Formula	Symmetry	System	Functional	Remark	Mean size of an atom's magnetic moment [μB]	Largest size of an atom's magnetic moment [μB]
Co<sub>2</sub>Si (dicobalt silicide)	Pnma	Si lattice sites left vacant at random, starting from ferromagnetic order, with defects on 36% of silicon positions, or 12.0 out of 100 sites in the crystal	LDA on PBEsol geometries	any ferromagnetism of this host is weak, and may not be real; the lattice partly rebuilt itself on relaxing; a cell changed shape, which a film might not allow; not fully relaxed	0.64	1.65